DFT results

Within rev-vdW-DF2, interstitial C inside the layer in free-standing monolayer 1T-SnS2 (remark: depends on the cell's size; the same atoms are lower as another defect; not checked against measurements) is found to have a binding energy of the free neutral atom to the sheet (positive if bound) of 4.81 eV.
the in-layer W interstitial defect in free-standing ML 2H-WTe2 was studied in rev-vdW-DF2 (remark: not checked against measurements), where its binding energy of the free neutral atom to the sheet (positive if bound) equals 6.28 eV.
Within HSE, Ti adatom on free-standing monolayer InSe (remark: not checked against measurements) is found to have a binding energy of the free neutral atom to the sheet (positive if bound) of 2.27 eV.
substrate-free 1L 2H-MoS2 with one Y adatom was studied in r2SCAN+rVV10 (remark: the same atoms are lower as another defect; not checked against measurements), where its binding energy of the free neutral atom to the sheet (positive if bound) equals 2.68 eV.
substrate-free 1L 2H-MoSe2 with one Bi adatom was studied in r2SCAN+rVV10 (remark: not checked against measurements), where its binding energy of the free neutral atom to the sheet (positive if bound) equals 0.33 eV.
Within r2SCAN+rVV10, Cl_int inside the layer in free-standing BiOCl monolayer (remark: the same atoms are lower as another defect; not checked against measurements) is found to have a binding energy of the free neutral atom to the sheet (positive if bound) of -3.53 eV.
Within HSE, freestanding 1T-ZrSe2 monolayer with one Se adatom (remark: depends on the cell's size; not checked against measurements) is found to have a binding energy of the free neutral atom to the sheet (positive if bound) of 1.69 eV.
an adatom of H on free-standing monolayer 1T-ZrS2 was studied in rev-vdW-DF2 (remark: depends on the cell's size; not checked against measurements), where its binding energy of the free neutral atom to the sheet (positive if bound) equals 1.80 eV.
Within rev-vdW-DF2, interstitial H inside the layer in free-standing monolayer 1T-PtSe2 (remark: not checked against measurements) is found to have a binding energy of the free neutral atom to the sheet (positive if bound) of 1.50 eV.
an isolated F adatom on a free-standing β-As monolayer was studied in r2SCAN+rVV10 (remark: not checked against measurements), where its binding energy of the free neutral atom to the sheet (positive if bound) equals 2.65 eV.
a lone Au adatom on free-standing Cairo-pentagonal monolayer PdSe2 was studied in HSE (remark: depends on the cell's size; not checked against measurements), where its binding energy of the free neutral atom to the sheet (positive if bound) equals 1.01 eV.
Within rev-vdW-DF2, the in-layer Ni interstitial defect in free-standing ML 2H-MoTe2 (remark: not checked against measurements) is found to have a binding energy of the free neutral atom to the sheet (positive if bound) of 4.05 eV.
an adatom of Bi on free-standing monolayer 2H-WSe2 was studied in HSE (remark: lacks dispersion, which matters here; not checked against measurements), where its binding energy of the free neutral atom to the sheet (positive if bound) equals 0.05 eV.
Within HSE, an adatom of Se on the Se face on free-standing monolayer WSSe (Janus 2H) (remark: not checked against measurements) is found to have a binding energy of the free neutral atom to the sheet (positive if bound) of 0.91 eV.
an interstitial W atom inside a free-standing 2H-WS2 monolayer at +2% biaxial strain was studied in HSE (remark: the same atoms are lower as another defect; not checked against measurements), where its binding energy of the free neutral atom to the sheet (positive if bound) equals 2.47 eV.
Within r2SCAN+rVV10, an adatom of Se on the Se face on free-standing monolayer MoSSe (Janus 2H) (remark: not checked against measurements) is found to have a binding energy of the free neutral atom to the sheet (positive if bound) of 1.37 eV.
Within rev-vdW-DF2, an adatom of Cl on free-standing monolayer SnSe (puckered) (remark: a carrier spreads over the cell; its spin or shape changed in this method; not checked against measurements) is found to have a binding energy of the free neutral atom to the sheet (positive if bound) of 2.53 eV.
Within r2SCAN+rVV10, a single Sc atom adsorbed on a suspended h-BN monolayer (remark: not checked against measurements) is found to have a binding energy of the free neutral atom to the sheet (positive if bound) of 0.65 eV.
S adatom on free-standing monolayer GaS was studied in HSE (remark: the same atoms are lower as another defect; not checked against measurements), where its binding energy of the free neutral atom to the sheet (positive if bound) equals 1.29 eV.
Within HSE, an adsorbed Cl atom on an isolated single layer of 2D antimony in the buckled honeycomb phase (remark: not checked against measurements) is found to have a binding energy of the free neutral atom to the sheet (positive if bound) of 1.76 eV.
Within r2SCAN+rVV10, an adatom of H on free-standing monolayer GaSe (remark: the same atoms are lower as another defect; not checked against measurements) is found to have a binding energy of the free neutral atom to the sheet (positive if bound) of 0.38 eV.